{"formula": "Li2SbNbO6", "sg": "R-3", "case": "uniaxial [0001] strain of +1.5%", "xc": "MACE-MPA-0 (machine-learned potential)", "E_strain [meV/atom]": 1.467, "uniaxial stress (+ tensile, − compressive) [GPa]": 2.844}
{"formula": "ordered W0.5Mo0.5S2", "case": "sheet, +0.5% in-plane biaxial strain", "xc": "Stillinger-Weber (force field)", "E_strain [meV/atom]": 0.626, "average in-plane stress (tensile positive) [N/m]": 0.703}